C16H19I3N2 in C2/m by r2SCAN+rVV10 → distance to the convex hull 175 meV atom⁻¹, cohesive energy 4.61 eV atom⁻¹, density ρ 2.24 g/cm³, formation enthalpy with spin-orbit coupling -0.063 eV atom⁻¹
RbMnTiCl6 in C2/c by DFT-HSE06 → magnitude of the largest Mn magnetic moment within atomic spheres 4.49 μ_B, magnitude of the largest Ti magnetic moment within atomic spheres 0.84 μ_B
BaF3 in Pmmn by DFT-r2SCAN → ∂Eg/∂p -15.4 meV/GPa, calculated hydrostatic deformation potential of the gap (dE_g/dlnV) 0.89 eV, calculated logarithmic volume derivative of the minimum direct bandgap 0.71 eV, log-log slope of magnetic moment versus volume 0.10, bulk modulus −V(∂P/∂V) 57.7 GPa
Rb3ZnNi2F9 in P-3m1 by r2SCAN+U → formation energy per atom -2.71 eV atom⁻¹
Ni3ZnGa3 in Ia-3d by DFT-r2SCAN → number of 3d electrons per nickel atom in filled states 8.9, occupied Ni 3d band center relative to the Fermi level -2.20 eV, number of 3d electrons per zinc atom in filled states 10, occupied Zn 3d band center relative to the Fermi level -7.56 eV, number of 4s electrons per gallium atom in filled states 1.2, occupied Ga 4s band center relative to the Fermi level -7.39 eV
La2PdAu3Al4 in P-4m2 by DFT-r2SCAN → La 5d PDOS at EF (states/eV/La atom) 0.93, La 4f PDOS at EF (states/eV/La atom) 0.078, Pd 4d PDOS at EF (states/eV/Pd atom) 0.24, Au 5d PDOS at EF (states/eV/Au atom) 0.096, Al 3p PDOS at EF (states/eV/Al atom) 0.50
MgRhIrSn in F-43m by DFT-HSE06 → calculated energy band gap 0.00 eV
K3CdBr5 in I4/mcm by r2SCAN+rVV10 → mean net atomic charge of K from Bader analysis 0.86 e, mean net atomic charge of Cd from Bader analysis 1.00 e, mean net atomic charge of Br from Bader analysis -0.71 e